Computed values

| Formula | Symmetry | System | Theory | Remark | Result |
|---|---|---|---|---|---|
| IrCuAl4 | R-3m | neutral H interstitial, 24-atom cell | PBE | - | density of states within about 0.4 eV of the Fermi level 0.365 states/eV per atom |
| Cu2NF | P-4m2 | - | PBE | - | density of states within about 0.4 eV of the Fermi level 0.375 states/eV per atom |
| SnSiGe2 | Pm | Sb substituting for Ge (site 2 of 6), 1 in 12 | TPSS | doubtful | density of states within about 0.4 eV of the Fermi level 0.154 states/eV per atom |
| W5TaN6 | P3m1 | - | LDA | - | density of states within about 0.4 eV of the Fermi level 0.677 states/eV per atom |
| TaTiC2 | R-3m | - | PBE | - | density of states within about 0.4 eV of the Fermi level 0.299 states/eV per atom |
| Zr2N | P4_2/mnm | P dopant on a N site, sublattice concentration 1/8 | PBE | - | density of states within about 0.4 eV of the Fermi level 0.495 states/eV per atom |
| NiIr3 | Pm-3m | - | rSCAN | - | density of states within about 0.4 eV of the Fermi level 0.973 states/eV per atom; spin polarisation near the Fermi level -10.59 %; largest spin moment on one atom 0.923 μB |
| AlTi4GeC2 | P-6m2 | neutral Al vacancy, (0001) biaxial strain ε = -1.2% (indexed on the ordered crystal's axes), 32 atoms per cell | LDA | - | density of states within about 0.4 eV of the Fermi level 0.530 states/eV per atom |